Computed values

tungsten cluster containing 6 atoms, supported on iridium(111), prior to any reaction with the substrate / r²SCAN+rVV10 (remark: this method missed its lab check; a larger cell may hold a lower, longer shape) / energy of the heaped or upright form less the flat-lying form: 0.82 eV